First-principles data

r²SCAN+rVV10 predicts that a free-standing (111) film of 5 cation layers cut from monoclinic (P21/c) HfO2 (with 3 NH3 taken up on each face per 49 Å² cell) (remark: not checked against measurements; sensitive to the arrangement of H; the k-mesh can miss a band edge) has an electron affinity (from the bulk band edge, mean of both faces) of -0.08 eV. r²SCAN+rVV10 predicts that one Cl2 molecule in amorphous-phase Si₄O₅N₂ (most stable site in a single supercell, center 2.42 Å from the nearest unperturbed host atom, shortest guest–host distance d(Cl–O) = 2.84 Å, static) (remark: a learned potential made the glass; for the intact gas, which may also react with the glass) has a harmonic wavenumber of the guest with the glass held still (highest mode) of 510 cm-1, a harmonic wavenumber of the guest with the glass held still (2nd highest mode) of 200 cm-1, a harmonic wavenumber of the guest with the glass held still (3rd highest mode) of 170 cm-1, a harmonic wavenumber of the guest with the glass held still (4th highest mode) of 150 cm-1, a harmonic wavenumber of the guest with the glass held still (5th highest mode) of 100 cm-1 and a harmonic wavenumber of the guest with the glass held still (6th highest mode) of 80 cm-1. PBE0-D3(BJ)//ωB97X-D3(BJ) gives the gas-phase ion-pair formation e⁻ + Mo(C4H6)(CO) → Mo(CO)⁻ + 1,3-C4H6⁺ + e⁻ (ligand: butadiene) (remark: not checked against measurements; the double hybrid and the other functionals disagree; a ground state's spin is unsure) a thermochemical threshold energy at 0 K of 10.79 eV. B3LYP-D4/C-PCM gives the breaking of the Hf-O bond by aqueous F⁻ in hafnium silicate modeled as the cluster HfF₃-OSi(OH)₃ (extra explicit waters: 3, etchant: 1 M, path: new group binds to the metal first) (remark: this method missed its lab check; rough, as its top isn't a saddle; the metal has fewer neighbors than in many solids, so may react far more easily than its film; the metal may hold too few waters; ωB97M-V's barriers on metals are below measured ones; forms with a further bridge, which can be much lower, were left out) a Gibbs energy rise at 25 °C (between the two points that set ωB97M-V's barrier) of 57.7 kJ/mol. ωB97M-V//ωB97X-D3(BJ) gives the gas-phase dissociative electron attachment e⁻ + CF3NF2 → NF2CF2⁻ (rearranged) + F (parent molecule: pentafluoromethylamine) (remark: not checked against measurements) a thermochemical threshold energy at 0 K of 0.08 eV. r²SCAN-D4//ωB97X-D3(BJ) gives the gas-phase ion-pair formation e⁻ + PH(NMe2) → P(NMe2)⁺ + H⁻ + e⁻ (remark: not checked against measurements) a thermochemical threshold energy at 0 K of 9.32 eV. HSE06 predicts that an aluminum–oxygen divacancy (V_{Al}–V_{O}) in θ-Al₂O₃ (charge +2, spin 3/2, on the Al site with 4 O at a mean 1.77 Å and the O site with 3 Al at a mean 1.83 Å, about Cs symmetry, nucleus: Al with 6 O at 1.85 to 2.02 Å, 1.91 Å from the atom with the most spin, mean of 2 alike) (remark: the ground state is unsure) has a quadrupole coupling eQVzz/h of ²⁷Al of 3.49 MHz, a field-gradient asymmetry η of 0.46, a net spin on the atom (in its Voronoi cell) of -0.005 electrons, a net s spin on the atom (in its PAW sphere) of -0.003 electrons, a net p spin on the atom (in its PAW sphere) of -0.005 electrons and a net d spin on the atom (in its PAW sphere) of -0.001 electrons. CCSD(T)//PBE0-D3(BJ) predicts that the gas-phase reaction SeH(NMe2) → SeH2 + MeN=CH2 (remark: not checked against measurements) has a reaction enthalpy at 298 K of 17.1 kJ/mol.